Simulation summary

HfZrO4 (space group Pc, #7), W_Hf-V_O complex, polar orthorhombic phase, Hf and Zr in alternate (001) planes, charge 0, spin 1, on the O site with 2 Hf and 2 Zr at a mean 2.19 Å, about C1 symmetry, nucleus: Zr with 7 O at 2.04 to 2.29 Å, 3.46 Å from the atom with the most spin | HSE06 (remark: hardly checked against measurements for such a metal; the isotropic part lacks core polarization) | b(⁹¹Zr) (axial hf coupling, A∥ = a + 2b): -0.34 MHz
monoclinic ZrO2 (space group P21/c, #14), Nb_Zr-Y_Zr complex, charge +1, spin 1/2, about C1 symmetry, nucleus: Zr with 7 O at 2.07 to 2.19 Å, 2.19 Å from the atom with the most spin | HSE06 (remark: the isotropic part lacks core polarization) | b(⁹¹Zr) (axial hf coupling, A∥ = a + 2b): 0.57 MHz
zircon (ZrSiO4), V_O-H_i complex, charge 0, spin 1/2, about Cs symmetry, nucleus: Zr with 7 O at 2.09 to 2.30 Å and 1 H at 2.36 Å, 3.76 Å from the atom with the most spin | HSE06 (remark: hardly checked against measurements for such a metal; this charge is never the stable one; the orbital term is left out, and may be large; the isotropic part lacks core polarization) | b(⁹¹Zr) (axial hf coupling, A∥ = a + 2b): 6.60 MHz
wurtzite AlN (space group P63mc, #186), Be_Al-Zr_Al complex, charge +1, spin 1/2, about C1 symmetry, nucleus: Zr with 5 N at 2.02 to 2.90 Å, part of the defect, 3.79 Å from the atom with the most spin | PBEsol on HSE06 geometries (remark: the isotropic part lacks core polarization) | b(⁹¹Zr) (axial hf coupling, A∥ = a + 2b): -0.35 MHz
monoclinic HfO2 (space group P21/c, #14), W_Hf-Zr_Hf complex, charge 0, spin 1, about C1 symmetry, nucleus: Zr with 7 O at 2.04 to 2.27 Å, part of the defect, 3.91 Å from the atom with the most spin | r²SCAN on HSE06 geometries (remark: hardly checked against measurements for such a metal; the isotropic part lacks core polarization; in a test radical the isotropic part was over 25% off the all-electron value) | b(⁹¹Zr) (axial hf coupling, A∥ = a + 2b): 0.35 MHz